At the r2SCAN level, a rhombohedral Bi2SbTe(11-20) slab (space group R-3m) (13.8 Å thin film) (remark: doubtful: it includes the strain energy of another functional's geometry) shows a surface energy of 0.21 J/m2.
According to HSE06, a tetragonal Sc3RhGa2(110) slab (space group P4/mmm) (7.0 Å thin film) (remark: doubtful: it includes the strain energy of another functional's geometry) has a surface energy of 1.42 J/m2.
At the HSE06 level, the (010) surface of Al2AsSb (space group Pmc21) (14.4 Å film) shows a surface energy of 0.60 J/m2.
At the MACE-MPA-0 (machine-learned potential) level, a monoclinic CaLaAgSe3(010) slab (space group P21/m) (8.3 Å thin film) shows a surface energy of 0.45 J/m2.
At the HSEsol level, a rhombohedral AuCu2Sn3(11-20) slab (space group R-3) (7.3 Å thin film) (remark: doubtful: it includes the strain energy of another functional's geometry) shows a surface energy of 0.89 J/m2.
At the PET-OMat-S (machine-learned potential) level, a rhombohedral GdTlSe2(11-20) slab (space group R-3m) (4.1 Å thin film) shows a surface energy of 0.38 J/m2.
At the LDA level, a trigonal Pt2AuSn6(10-10) slab (space group P-31m) (11.5 Å thin film) (remark: doubtful: it includes the strain energy of another functional's geometry) shows a surface energy of 1.10 J/m2.
At the HSE06 level, a tetragonal CaAuAl(100) slab (space group P4/nmm) (10.7 Å thin film) (remark: doubtful: it includes the strain energy of another functional's geometry) shows a surface energy of 0.95 J/m2.
According to PET-OMat-S (machine-learned potential), an orthorhombic TaVSi(001) slab (space group Pnma) (7.8 Å thin film) has a surface energy of 2.74 J/m2.
At the PBEsol level, the (010) surface of Ca3Zn2Si4 (space group C2/m) (4.1 Å film) shows a surface energy of 1.05 J/m2.
At the HISS level, the (001) surface of Zr2TaGe6 (space group C222) (13.9 Å film) (remark: doubtful: it includes the strain energy of another functional's geometry) shows a surface energy of 1.77 J/m2.
At the vdW-DF2 level, a tetragonal La2YNi2B2N3(100) slab (space group I4/mmm) (7.3 Å thin film) (remark: doubtful: it includes the strain energy of another functional's geometry) shows a surface energy of 1.28 J/m2.
At the LDA level, an orthorhombic AgCu(001) slab (space group Cmmm) (9.6 Å thin film) (remark: doubtful: it includes the strain energy of another functional's geometry) shows a surface energy of 1.86 J/m2.
At the PBEsol level, a tetragonal Rh2Zn(001) slab (space group I4/mmm) (10.9 Å thin film) shows a surface energy of 2.94 J/m2.
At the r2SCAN level, an orthorhombic Pd3Au2Al(010) slab (space group Cmmm) (6.2 Å thin film) shows a surface energy of 1.52 J/m2.
At the r2SCAN level, a cubic KNa2P(110) slab (space group Fm-3m) (5.1 Å thin film) shows a surface energy of 0.33 J/m2.